1. acetylacetone (enol) adsorbed on β-Si3N4(0001) with 6.0 Si-H and 6.0 NH per nm², molecular adsorption, coverage 0.67 nm⁻²: r2SCAN+rVV10 N-H(surf)···O hydrogen bond length (shortest, H···O) 2.14 Å